initially clean Si(100)-p(2×2) buckled-dimer surface with F at a coverage of 13.5 × 10¹⁴ cm⁻², one impact of a neutral 25 eV Ar atom, incident along the normal, on a line that passes 1.99 Å from F 0.9 Å above the top and 1.23 Å from F 0.2 Å below the top, slab at 0 K, depths below the host's highest atom, negative above it
functional: r2SCAN molecular dynamics
remark: one trajectory, not a mean
kinetic energy of the projectile (at 1.2 fs): 25.02 eV
kinetic energy of the projectile (at 7.1 fs): 24.98 eV
kinetic energy of the projectile (at 13 fs): 24.61 eV
kinetic energy of the projectile (at 19 fs): 23.04 eV
kinetic energy of the projectile (at 25.4 fs): 18.66 eV
kinetic energy of the projectile (at 28.2 fs): 16.41 eV

bare W(100), one impact of a neutral 8 eV He atom, incident along the normal, on a line that passes 0.93 Å from W at the top and 1.44 Å from W 1.5 Å below the top, slab at 0 K, depths below the host's highest atom, negative above it
functional: r2SCAN molecular dynamics
remark: one trajectory, not a mean
kinetic energy of the projectile (at 19.6 fs): 5.65 eV
kinetic energy of the projectile (at 23.6 fs): 4.89 eV
kinetic energy of the projectile (at 32 fs): 6.63 eV
kinetic energy of the projectile (at 39.1 fs): 7.28 eV
kinetic energy of the projectile (at 42.5 fs): 7.44 eV
kinetic energy of the projectile (at 49.4 fs): 7.58 eV

C(0001) (graphite), one impact of a neutral 42 eV Ar atom, incident along the normal, on a line that passes 0.08 Å from C at the top and 1.36 Å from C at the top, slab at 0 K, depths below the host's highest atom, negative above it
functional: r2SCAN molecular dynamics
remark: one trajectory, not a mean
kinetic energy of the projectile (at 0.9 fs): 42.03 eV
kinetic energy of the projectile (at 5.5 fs): 41.78 eV
kinetic energy of the projectile (at 10.1 fs): 39.63 eV
kinetic energy of the projectile (at 15 fs): 30.11 eV
kinetic energy of the projectile (at 19.8 fs): 14.13 eV
kinetic energy of the projectile (at 22.3 fs): 7.34 eV

clean Pt(111) surface, one impact of a neutral 4 eV Xe atom, incident at 45° from the normal, on a line that passes 1.34 Å from Pt at the top and 1.03 Å from Pt at the top, slab at 0 K, depths below the host's highest atom, negative above it
functional: r2SCAN molecular dynamics
remark: one trajectory, not a mean
kinetic energy of the projectile (at 166.1 fs): 1.75 eV
kinetic energy of the projectile (at 172.1 fs): 1.64 eV
kinetic energy of the projectile (at 250.1 fs): 2.10 eV
kinetic energy of the projectile (at 286.1 fs): 2.22 eV
kinetic energy of the projectile (at 322.1 fs): 2.22 eV
kinetic energy of the projectile (at 394.1 fs): 2.16 eV

amorphous SiO<sub>2</sub> with a free OH surface concentration of 1.4 × 10¹⁴ cm⁻², one impact of a neutral 50 eV Ar atom, incident at 75° from the normal, on a line that passes 1.57 Å from O 0.6 Å below the top and 1.87 Å from O 0.4 Å below the top, slab at 0 K, depths below the host's highest atom, negative above it
functional: r2SCAN molecular dynamics
remark: one trajectory, not a mean; a learned potential made the glass
kinetic energy of the projectile (at 23.7 fs): 43.17 eV
kinetic energy of the projectile (at 26.4 fs): 41.78 eV
kinetic energy of the projectile (at 40.4 fs): 38.74 eV
kinetic energy of the projectile (at 54.6 fs): 39.53 eV
kinetic energy of the projectile (at 64 fs): 39.43 eV
kinetic energy of the projectile (at 78.1 fs): 39.79 eV